Calculated properties

tetragonal (P42/nmc) ZrO2 co-doped with Y on 12.5% and Ce on 6.25% of the cation sites, with compensating vacancies on 3.12% of the O sites, fully relaxed Zr26Y4Ce2O62 supercell, one special quasi-random structure by r2SCAN (remark: not checked against measurements; the tetragonal cell is distorted, and is tetragonal only on average) -> shortest edge of the pseudocubic cell 5.154 Å, middle edge of the pseudocubic cell 5.170 Å, longest edge of the pseudocubic cell 5.204 Å
antipolar orthorhombic (Pbca) HfO2 with Ba on 3.12% of the cation sites and compensating vacancies on 1.56% of the O sites, clamped to the polar phase's (001) plane at +2% biaxial strain, in its own lowest orientation, one quasi-random Hf31BaO63 cell by r2SCAN+rVV10 (remark: not checked against measurements) -> shortest edge of the pseudocubic cell 4.933 Å, middle edge of the pseudocubic cell 5.119 Å, longest edge of the pseudocubic cell 5.358 Å
tetragonal (P42/nmc) HfO2 with N on 3.12% of the anion sites and compensating vacancies on 1.56% of the O sites, stress-free, Hf32O61N2 cell by r2SCAN (remark: not checked against measurements; the tetragonal cell is distorted, and is tetragonal only on average) -> shortest edge of the pseudocubic cell 5.068 Å, middle edge of the pseudocubic cell 5.085 Å, longest edge of the pseudocubic cell 5.177 Å
monoclinic (P21/c) ZrO2 with Al on 6.25% of the cation sites, Ce on 3.12% of the cation sites and compensating vacancies on 1.56% of the O sites, stress-free, one quasi-random Zr29Al2CeO63 cell by PBEsol (remark: not checked against measurements) -> shortest edge of the pseudocubic cell 5.127 Å, middle edge of the pseudocubic cell 5.185 Å, longest edge of the pseudocubic cell 5.283 Å
tetragonal (P42/nmc) Hf0.5Zr0.5O2 with Sc on 6.25% of the cation sites and compensating vacancies on 1.56% of the O sites, clamped to the polar phase's (001) plane at 0% biaxial strain, in its own lowest orientation, one quasi-random Hf15Zr15Sc2O63 cell by LDA (remark: not checked against measurements) -> shortest edge of the pseudocubic cell 4.996 Å, middle edge of the pseudocubic cell 5.006 Å, longest edge of the pseudocubic cell 5.187 Å
Co-doped tetragonal (P42/nmc) Hf0.5Zr0.5O2 with Co on 6.25% of cation sites and compensating vacancies on 3.12% of O sites, fully relaxed Hf15Zr15Co2O62 supercell, one special quasi-random structure by r2SCAN+rVV10 (remark: not checked against measurements) -> shortest edge of the pseudocubic cell 5.063 Å, middle edge of the pseudocubic cell 5.069 Å, longest edge of the pseudocubic cell 5.151 Å
antipolar orthorhombic (Pbca) ZrO2 with Ca on 6.25% of the cation sites and compensating vacancies on 3.12% of the O sites, stress-free, one quasi-random Zr30Ca2O62 cell by r2SCAN+rVV10 (remark: not checked against measurements) -> shortest edge of the pseudocubic cell 5.033 Å, middle edge of the pseudocubic cell 5.124 Å, longest edge of the pseudocubic cell 5.275 Å
Y-doped tetragonal (P42/nmc) ZrO2 with Y on 12.5% of cation sites and compensating vacancies on 3.12% of O sites, εxx = εyy = 0% referred to the polar phase's (111) plane, this phase's own lowest-energy orientation, one SQS realization, Zr28Y4O62 by r2SCAN (remark: not checked against measurements; the tetragonal cell is distorted, and is tetragonal only on average) -> shortest edge of the pseudocubic cell 5.161 Å, middle edge of the pseudocubic cell 5.165 Å, longest edge of the pseudocubic cell 5.168 Å
polar orthorhombic (Pca21) Hf0.5Zr0.5O2 with Ge on 6.25% of the cation sites, clamped to the polar phase's (001) plane at +1% biaxial strain, in its own lowest orientation, one quasi-random Hf15Zr15Ge2O64 cell by LDA (remark: not checked against measurements) -> shortest edge of the pseudocubic cell 4.950 Å, middle edge of the pseudocubic cell 5.027 Å, longest edge of the pseudocubic cell 5.266 Å
monoclinic (P21/c) HfO2 with La on 12.5% of the cation sites and compensating vacancies on 3.12% of the O sites, with the dopants clustered on neighbouring sites, Hf28La4O62 cell at its equilibrium lattice parameters by r2SCAN+rVV10 (remark: not checked against measurements) -> shortest edge of the pseudocubic cell 5.179 Å, middle edge of the pseudocubic cell 5.185 Å, longest edge of the pseudocubic cell 5.350 Å
Gd-substituted Pbca Hf0.5Zr0.5O2 (antipolar orthorhombic), Gd/(all cations) = 6.25%, compensating O vacancy site fraction = 1.56%, εxx = εyy = 0% referred to the polar phase's (001) plane, this phase's own lowest-energy orientation, one SQS realization, Hf15Zr15Gd2O63 by PBEsol (remark: not checked against measurements) -> shortest edge of the pseudocubic cell 5.053 Å, middle edge of the pseudocubic cell 5.078 Å, longest edge of the pseudocubic cell 5.259 Å
monoclinic (P21/c) ZrO2 with Y on 12.5% of the cation sites, Ge on 6.25% of the cation sites and compensating vacancies on 3.12% of the O sites, stress-free, one quasi-random Zr26Y4Ge2O62 cell by r2SCAN+rVV10 (remark: not checked against measurements) -> shortest edge of the pseudocubic cell 5.149 Å, middle edge of the pseudocubic cell 5.191 Å, longest edge of the pseudocubic cell 5.367 Å
HfO2:Y,Nb (6.25 and 6.25 cat%, respectively) in the monoclinic P21/c phase, εxx = εyy = +2% referred to the polar phase's (001) plane, this phase's own lowest-energy orientation, one SQS realization, Hf28Y2Nb2O64 by r2SCAN (remark: not checked against measurements) -> shortest edge of the pseudocubic cell 5.137 Å, middle edge of the pseudocubic cell 5.143 Å, longest edge of the pseudocubic cell 5.363 Å
P21/c monoclinic phase of ZrO2 with Ti dopants occupying 6.25% of cation sites, εxx = εyy = -2% referred to the polar phase's (111) plane, this phase's own lowest-energy orientation, one SQS realization, Zr30Ti2O64 by r2SCAN (remark: not checked against measurements; the monoclinic phase is strongly distorted) -> shortest edge of the pseudocubic cell 5.063 Å, middle edge of the pseudocubic cell 5.168 Å, longest edge of the pseudocubic cell 5.379 Å
Al-doped tetragonal (P42/nmc) Hf0.5Zr0.5O2 with Al on 6.25% of cation sites and compensating vacancies on 1.56% of O sites, εxx = εyy = -1% referred to the polar phase's (001) plane, this phase's own lowest-energy orientation, one SQS realization, Hf15Zr15Al2O63 by LDA (remark: not checked against measurements) -> shortest edge of the pseudocubic cell 4.928 Å, middle edge of the pseudocubic cell 5.022 Å, longest edge of the pseudocubic cell 5.127 Å
Ca-doped polar orthorhombic ZrO2 (Pca2₁) with Ca on 3.12% of cation sites and charge-compensating vacancies on 1.56% of O sites, εxx = εyy = +3% referred to the polar phase's (111) plane, this phase's own lowest-energy orientation, one SQS realization, Zr31CaO63 by r2SCAN+rVV10 (remark: not checked against measurements) -> shortest edge of the pseudocubic cell 5.130 Å, middle edge of the pseudocubic cell 5.144 Å, longest edge of the pseudocubic cell 5.333 Å
monoclinic (P21/c) Hf0.5Zr0.5O2 with Gd on 6.25% of the cation sites, Ge on 3.12% of the cation sites and compensating vacancies on 1.56% of the O sites, stress-free, one quasi-random Zr15Hf14Gd2GeO63 cell by PBEsol (remark: not checked against measurements) -> shortest edge of the pseudocubic cell 5.148 Å, middle edge of the pseudocubic cell 5.206 Å, longest edge of the pseudocubic cell 5.303 Å
P42/nmc tetragonal ZrO2 containing 6.25% titanium on the metal sites, fully relaxed Zr30Ti2O64 supercell, one special quasi-random structure by r2SCAN+rVV10 (remark: not checked against measurements) -> shortest edge of the pseudocubic cell 5.071 Å, middle edge of the pseudocubic cell 5.072 Å, longest edge of the pseudocubic cell 5.205 Å
P21/c monoclinic phase of ZrO2 with Y dopants at 6.25% of cation sites and charge-neutralizing O vacancies at 1.56% of sites, εxx = εyy = +3% referred to the polar phase's (111) plane, this phase's own lowest-energy orientation, one SQS realization, Zr30Y2O63 by LDA (remark: not checked against measurements) -> shortest edge of the pseudocubic cell 4.975 Å, middle edge of the pseudocubic cell 5.121 Å, longest edge of the pseudocubic cell 5.325 Å
monoclinic (P21/c) Hf0.75Zr0.25O2, stress-free, one quasi-random Hf24Zr8O64 cell by PBEsol -> shortest edge of the pseudocubic cell 5.106 Å, middle edge of the pseudocubic cell 5.183 Å, longest edge of the pseudocubic cell 5.280 Å
monoclinic P21/c HfO2 with 12.5% of the cation sites substituted by Mo and 6.25% left vacant for charge compensation, fully relaxed Hf26Mo4O64 supercell, one special quasi-random structure by LDA (remark: not checked against measurements) -> shortest edge of the pseudocubic cell 5.014 Å, middle edge of the pseudocubic cell 5.112 Å, longest edge of the pseudocubic cell 5.222 Å
P21/c monoclinic phase of ZrO2 with Gd dopants at 6.25% of cation sites and charge-neutralizing O vacancies at 1.56% of sites, εxx = εyy = -2% referred to the polar phase's (001) plane, this phase's own lowest-energy orientation, one SQS realization, Zr30Gd2O63 by r2SCAN+rVV10 (remark: not checked against measurements) -> shortest edge of the pseudocubic cell 4.986 Å, middle edge of the pseudocubic cell 5.171 Å, longest edge of the pseudocubic cell 5.413 Å
HfO2 (tetragonal, P42/nmc) with [Si] = 12.5% of cation sites and the dopants filling consecutive cation planes normal to the FE-phase a axis one by one, Hf28Si4O64 cell at its equilibrium lattice parameters by PBEsol (remark: not checked against measurements; the tetragonal cell is distorted, and is tetragonal only on average) -> shortest edge of the pseudocubic cell 5.041 Å, middle edge of the pseudocubic cell 5.071 Å, longest edge of the pseudocubic cell 5.122 Å
P42/nmc tetragonal ZrO2 containing 6.25% germanium on the metal sites, εxx = εyy = +1% referred to the polar phase's (111) plane, this phase's own lowest-energy orientation, one SQS realization, Zr30Ge2O64 by PBEsol (remark: not checked against measurements) -> shortest edge of the pseudocubic cell 5.068 Å, middle edge of the pseudocubic cell 5.084 Å, longest edge of the pseudocubic cell 5.212 Å